Calculated properties

intermetallic Mg2Pt(211) surface (I4/mcm, #140) by DFT (r2SCAN) => WF 3.90 eV